With r²SCAN, we obtain for MgS2O3 (space group Pnma, no. 62) a shear modulus of 33 GPa and an elastic modulus of 81 GPa.